r2SCAN gives Sr2CeTa2N6 in I4/mmm, tetragonal a number of electrons in occupied 2p states per N atom of 4.2 and a band center ε_2p − E_VBM of occupied N states of -2.34 eV.
r2SCAN gives EuCdB5O10 in P21/c a number of electrons in occupied 5d states per Eu atom of 1.1, a band center ε_5d − E_VBM of occupied Eu states of -3.03 eV, a number of electrons in occupied 4f states per Eu atom of 6.2, a band center ε_4f − E_VBM of occupied Eu states of -0.92 eV, a number of electrons in occupied 4d states per Cd atom of 9.9 and a band center ε_4d − E_VBM of occupied Cd states of -5.93 eV.
r²SCAN+rVV10 gives RbAg2SbS4 in P3_221, trigonal a number of electrons in occupied 4p states per Rb atom of 6.0, a band center ε_4p − E_VBM of occupied Rb states of -10.26 eV, a number of electrons in occupied 4d states per Ag atom of 9.8, a band center ε_4d − E_VBM of occupied Ag states of -3.14 eV, a number of electrons in occupied 5s states per Sb atom of 1.4 and a band center ε_5s − E_VBM of occupied Sb states of -11.07 eV.
r2SCAN predicts that ordered MgGa3.75Al0.25 in P4/mmm, tetragonal has a number of electrons in occupied 4s states per Ga atom of 1.3, an EF-referenced center of mass of the occupied Ga 4s partial DOS of -5.63 eV, a number of electrons in occupied 4p states per Ga atom of 2.1, an EF-referenced center of mass of the occupied Ga 4p partial DOS of -4.07 eV, a number of electrons in occupied 3p states per Al atom of 1.8 and an EF-referenced center of mass of the occupied Al 3p partial DOS of -5.12 eV.
r²SCAN+rVV10 predicts that FrNbBr6 in C2/c, monoclinic has a number of electrons in occupied 4d states per Nb atom of 3.6, a number of electrons in occupied 4p states per Br atom of 5.3 and a band center ε_4p − E_VBM of occupied Br states of -1.51 eV.
r2SCAN gives Y3Fe7Cu2 in R-3m, rhombohedral a number of electrons in occupied 4d states per Y atom of 2.4, an EF-referenced center of mass of the occupied Y 4d partial DOS of -2.07 eV, a number of electrons in occupied 3d states per Fe atom of 6.7, an EF-referenced center of mass of the occupied Fe 3d partial DOS of -2.37 eV, a number of electrons in occupied 3d states per Cu atom of 9.7 and an EF-referenced center of mass of the occupied Cu 3d partial DOS of -3.42 eV.
r2SCAN predicts that Mg2Ag9Ga in P4/mmm, tetragonal has a number of electrons in occupied 4d states per Ag atom of 9.9, an EF-referenced center of mass of the occupied Ag 4d partial DOS of -5.07 eV, a number of electrons in occupied 4s states per Ga atom of 1.5, an EF-referenced center of mass of the occupied Ga 4s partial DOS of -6.27 eV, a number of electrons in occupied 4p states per Ga atom of 2.7 and an EF-referenced center of mass of the occupied Ga 4p partial DOS of -3.20 eV.
r2SCAN gives L21 Ru2MnSn a number of electrons in occupied 5p states per Sn atom of 2.7 and an EF-referenced center of mass of the occupied Sn 5p partial DOS of -4.09 eV.
r2SCAN gives La2NiAu3Ga4 in P-4m2 a number of electrons in occupied 5d states per Au atom of 9.5, an EF-referenced center of mass of the occupied Au 5d partial DOS of -5.35 eV, a number of electrons in occupied 4s states per Ga atom of 1.2, an EF-referenced center of mass of the occupied Ga 4s partial DOS of -6.57 eV, a number of electrons in occupied 4p states per Ga atom of 2.3 and an EF-referenced center of mass of the occupied Ga 4p partial DOS of -2.96 eV.
r2SCAN gives Zn2(BO3)Br in R-3c a number of electrons in occupied 4p states per Br atom of 5.7 and a band center ε_4p − E_VBM of occupied Br states of -0.74 eV.
r2SCAN predicts that Sr2MnAlS5 in P1 has a number of electrons in occupied 3d states per Mn atom of 5.3, a band center ε_3d − E_VBM of occupied Mn states of -2.98 eV, a number of electrons in occupied 3p states per Al atom of 1.7, a number of electrons in occupied 3p states per S atom of 5.1 and a band center ε_3p − E_VBM of occupied S states of -2.33 eV.
r2SCAN predicts that La2Y2In in R-3m, rhombohedral has a number of electrons in occupied 5d states per La atom of 2.2, an EF-referenced center of mass of the occupied La 5d partial DOS of -1.04 eV, a number of electrons in occupied 4f states per La atom of 0.1, an EF-referenced center of mass of the occupied La 4f partial DOS of -0.61 eV, a number of electrons in occupied 4d states per Y atom of 1.9 and an EF-referenced center of mass of the occupied Y 4d partial DOS of -0.81 eV.